Simulation summary

In2O3 in C2/m, (100) surface, 11.6 Å film by HSE06@PBE => ionization potential (IP) 7.44 eV; vs expt.: In2O3 (Ia-3): ionisation energy = 8.15 eV
Hf1 Se1 Te1 in P3m1, #156, ultrathin sheet, 2 ML by r2SCAN => near-Fermi-level density of states (DOS, window half-width ≈ 0.2 eV) 0.143 states/eV per atom
B2 MgAu in Pm-3m, #221, neutral Au-on-Mg antisite (Au_Mg), 32 atoms per supercell by PBE+D3 => near-Fermi-level density of states (DOS, window half-width ≈ 0.4 eV) 0.259 states/eV per atom
In1 Sb3 Se3 Te3, neutral Te-on-Se antisite (Te_Se) (site 1 of 3) in a sheet, 20 atoms per supercell by optB88-vdW (remark: doubtful) => EA 5.00 eV
Al1 Ga1 In2 O6 in R3, #146 by LAK => conduction-band effective mass 0.27 m_0
Bi2 S1 Te2 in R-3m, #166, ultrathin sheet, 1L by r2SCAN => ionization potential (IP) 5.60 eV
Na1 S4 Sc1 Y2 in C2/m, #12 by vdW-DF-cx (remark: doubtful: it includes the strain energy of another functional's geometry) => formation energy per atom -2.17 eV per atom
C2 Ta1 W1(010) slab in C2/m, #12, 4.7-Å-thick slab by PBE => near-Fermi-level density of states (DOS, window half-width ≈ 0.2 eV) 0.539 states/eV per atom